First-principles data

a-InGaO (In:Ga = 2:1), O atom (bonded to 1 In and 2 Ga at 1.85 to 2.30 Å), quenched, defect-free, sample ID 5 | LAK on r2SCAN geometries (remark: such values missed their lab check; a learned potential made the glass) | quadrupole coupling C_Q of ¹⁷O 4.69 MHz
InAlP₂:Mg (P-4m2, [Mg] = 6.8×10²⁰ cm⁻³, 6.25% of Al sites), ordered alloy, periodically repeated neutral dopants, lattice constants fixed at the undoped r2SCAN values, no SOC | HSE06 on r2SCAN geometries (remark: this method missed its lab check) | optical effective mass (undoped host with as many holes in rigid bands) 0.637 m_e | unscreened plasma energy (undoped host with as many holes in rigid bands) 1.21 eV
the product complex of the gas-phase ligand exchange Ta(CH3O)5 + Si2H6 → TaH(CH3O)4 + CH3OSiH2SiH3, singlet | ωB97X-D3(BJ) | entropy at 298 K and 1 bar relative to the separated reactants -186.9 J/(mol K) | total Hirshfeld charge on the first reactant's atoms 0.03 e
amorphous InGaZnO4 (cooled at 3 K/ps), O atom (bonded to 1 In, 1 Ga and 2 Zn; 2.65 Å from the defect) at an O vacancy with one H 2.4 Å away (charge -1; as H on metal; the missing O was bonded to 2 Ga and 1 Zn; the metals nearest to the vacant site are Zn at 1.4 Å, Ga at 1.4 Å, Ga at 2.0 Å, Zn at 3.4 Å and Zn at 3.7 Å) | LAK on r2SCAN geometries (remark: such values missed their lab check; a learned potential made the glass; it may ionize in a larger cell; metals trap two of the electrons, and in HSE06 such forms are almost never as stable as charge +1) | quadrupole coupling C_Q of ¹⁷O -3.47 MHz
adsorbed SiH₃SiH₂SiH₂ on Si-terminated Mo₃Si(110) carrying 7.4 pre-adsorbed Br per nm², lateral cell area: 1.35 nm² | rev-vdW-DF2 | net Bader charge on the adsorbate 0.08 e | work function change on adsorption -0.17 eV | highest harmonic wavenumber of the adsorbate 2173 cm-1
niobium nitride in P6̄m2, osmium impurity atoms dissolved, Δμi ≤ 0 and vacancy E_f ≥ 0 as the only bounds on the rich limits, no limits from other compounds | r2SCAN (remark: this method missed its lab check; may not be converged with the cell's size; this route is in doubt) | equilibrium activation energy of diffusion by N vacancies, from its most stable site (Nb-rich) 7.18 eV | equilibrium activation energy of diffusion by N vacancies, from its most stable site (N-rich) 15.15 eV
MoN in Pnma, interstitial C, most stable site, C takes a site of N and pushes that atom out, C next to 6 Mo, host N displaced off the lattice sites, C taken from diamond | r2SCAN (remark: not checked against measurements; the defect's cell may have distorted, which slightly raises its energy) | solution energy (without zero-point energy) 3.29 eV
the reaction Ni(EtCp)* → Ni* + (EtCp)* on Al-terminated Ni2Al3(10-11) | harmonic transition-state theory on rev-vdW-DF2 (remark: this method missed its lab check on barriers; the surface itself rearranges; DFT didn't follow the whole path) | log10 of the forward rate constant in s⁻¹ (200 °C) -5.8 | log10 of the forward rate constant in s⁻¹ (300 °C) -2.6 | log10 of the forward rate constant in s⁻¹ (400 °C) -0.4
P at a subsurface interstitial site of Pd(100), 1.6 P atoms/nm², lowest-energy site 2.15–4.3 Å below the surface | rev-vdW-DF2 (remark: this method missed its lab check on pure metals) | absorption energy (P taken from gaseous PH3 minus 3/2 H2, negative if exothermic) -1.36 eV | energy relative to P on the surface 1.59 eV
zinc-blende gallium phosphide in F4̄3m, N atom occupying a P lattice site next to a Si atom occupying a Ga lattice site, charge -1, Cs symmetry, local vibrational mode: the 6th highest of 8, mostly of atoms other than the defect's Si and N, in a phonon gap | r2SCAN (remark: its lab check passed, but had no case like this) | harmonic wavenumber 313 cm-1
clean α-Al₂O₃(0001), Sn atom (bonded to 3 Cl, and to 2 O of the surface) of intact adsorbed SnCl4, adsorption density 0.73 nm⁻² | r2SCAN on r2SCAN+rVV10 geometries (remark: partly dissociated, with a bond stretched by over 18%; at best metastable, as a reacted form is lower) | Bader charge of Sn (ground state) 2.21 e
aqueous equilibrium [Pt(SO4)(H2O)3] + SO4²⁻ ⇌ [Pt(SO4)2(H2O)2]²⁻ + H2O, ligand, in any protonation state: sulfate | r2SCAN-D4/SMD//B3LYP-D4 with 12 explicit outer waters (remark: the same calculation in ωB97M-V/SMD missed its lab check; the method's mean absolute error on like measurements is 2.9 log units) | log10 of the binding constant at 25 °C 2.2
MoO₂Br₂* → MoO₂Br* + Br* on Mo(321) precovered with 7.2 CO/nm², lateral cell area: 1.11 nm² | harmonic transition-state theory on r2SCAN+rVV10//rev-vdW-DF2 (remark: the same calculation in rev-vdW-DF2 missed its lab check on clean surfaces' barriers; the saddle has no imaginary mode on a rigid slab; the layer rearranges into a higher form than its reference, and a lower one may exist; may be too fast, as any rise to the separated fragments isn't counted) | log10 of the reaction probability per collision from the gas (300 °C, if the layer doesn't block it) 0.0
Si(NH₂)(OH)₂-NH₂ cluster (model of silicon nitride) at the second transition state of aqueous Si-N cleavage by OH⁻ with N(CH₃)₄⁺, 3 further explicit waters, etchant at 1 mol/L, its parts already together, associative path; at this point: H transfer | ωB97M-V/SMD//B3LYP-D4 | Si-N Wiberg bond order (bond to the leaving group) 0.75 | intrinsic atomic orbital charge on the central Si 1.81 e | intrinsic atomic orbital charge on the leaving N -1.01 e
cleavage by aqueous HF of the Zr–N bond in a Zr(OH)₃-NHZr(OH)₃ cluster modeling the oxidized surface of zirconium nitride, 3 additional explicit water molecules, 1 M etchant, pathway in which the metal first binds the incoming group | PBE0-D3(BJ)/SMD//B3LYP-D4 (remark: this method missed its lab check; the metal has fewer neighbors than in many solids, so may react far more easily than its film; the metal may hold too few waters; ωB97M-V's barriers on metals are below measured ones; forms with a further bridge, which can be much lower, were left out) | log10 of the Eyring rate per bond in s⁻¹ (25 °C, 1 mol/L of etchant) 4.3
interstitial O near the interface of SiO₂ on the polar faces of Al₀.₂₅Ga₀.₇₅N, 0.3 Å into the amorphous SiO2 from interface 2, the N face, (000-1), of Al0.25Ga0.75N against SiO2, bonded to 1 Ga + 1 O + 1 Si at charge +2, bonded to 1 Ga + 1 Si at charge -2 | HISS (remark: one site in one model; the defect moves or rebonds away from this site; not converged with the cell's size; an unsure charge correction; its depth differs with its charge; the same calculation in HSE06 missed its lab check) | effective correlation energy U (charge -1) -1.97 eV